DFT results

Crystal & Symmetry & System & Functional & Result \\
\hline
WMoP2Br2 & P-6m2 & - & rVV10 & density of states within about 0.2 eV of the Fermi level 1.009 states/eV per atom \\
Mo$_2$SSe$_2$Te & P3m1, trigonal & uniaxially strained by -1.5% along [0001] & B3LYP & calculated band gap 1.2 eV \\